Calculated properties

MS2 run on ordered In0.75Ga0.25Se, 2D sheet (remark: doubtful) finished: electron affinity (EA) = 4.2 eV
HSE06@PBE run on indium sulfide (InS), 2D sheet, using the InSe cell parameters finished: electron affinity (EA) = 4.6 eV
r²SCAN+SOC run on TeMoO6, sheet (remark: doubtful) finished: electron affinity (EA) = 7.7 eV
DFT (PBE) run on HfSe2, sheet finished: electron affinity (EA) = 4.9 eV
WC run on MnBi2S4, sheet finished: electron affinity (EA) = 4.7 eV
DFT (PBE) run on ordered PbS0.5Se0.5, 2D sheet (remark: doubtful) finished: electron affinity (EA) = 3.2 eV
DFT (r2SCAN) run on tungsten selenide (WSe2), 2D sheet finished: electron affinity (EA) = 3.7 eV
DFT (PBEsol) run on MoSTe, sheet (remark: doubtful) finished: electron affinity (EA) = 4.8 eV
DFT (PBEsol) run on ordered In0.5Ga0.5S, 2D sheet (remark: doubtful) finished: electron affinity (EA) = 4.2 eV
hybrid DFT (HSE06) run on GeI2, 2D sheet finished: electron affinity (EA) = 3.4 eV
rev-vdW-DF2 run on CGeSSi, 2D sheet (remark: doubtful) finished: electron affinity (EA) = 3.5 eV
DFT (PBEsol) run on chromium iron bromide (CrFeBr6), 2D sheet (remark: not the ground state) finished: electron affinity (EA) = 6.1 eV
PW91 run on S3Sb2, 2D sheet, under an in-plane biaxial strain of -1% finished: electron affinity (EA) = 4.7 eV
DFT (PBEsol) run on HgSeSnTe, 2D sheet (remark: doubtful) finished: electron affinity (EA) = 4.6 eV
hybrid DFT (HSE06) run on B2NP, 2D sheet, uniaxially strained by -1.6% along a shortest lattice vector finished: electron affinity (EA) = 2.7 eV
PBE+D3(BJ) run on tin oxide (SnO), 2D sheet finished: electron affinity (EA) = 2.4 eV
HSE06@PBE run on PtS2Se2Zr, 2D sheet, under an in-plane biaxial strain of +1.5% (remark: doubtful) finished: electron affinity (EA) = 4.7 eV
DFT (PBEsol) run on ordered CdS0.5Se0.5, 2D sheet (remark: doubtful) finished: electron affinity (EA) = 4.7 eV
r²SCAN+rVV10 run on AsMn2PS6, 2D sheet (remark: doubtful) finished: electron affinity (EA) = 4.6 eV
HSE06@PBE run on zinc tin chloride (ZnSnCl6), 2D sheet, using the ZnGeCl6 cell parameters finished: electron affinity (EA) = 4.3 eV
DFT (r2SCAN) run on zinc oxide (ZnO), 2D sheet, under an in-plane biaxial strain of +1.5% finished: electron affinity (EA) = 3.3 eV
r²SCAN+D3(BJ) run on gallium sulfide (GaS), 2D sheet finished: electron affinity (EA) = 3.7 eV
DFT (PBE) run on CoIrCl6, sheet finished: electron affinity (EA) = 5.3 eV
DFT (r2SCAN) run on WMoTe4, sheet finished: electron affinity (EA) = 3.8 eV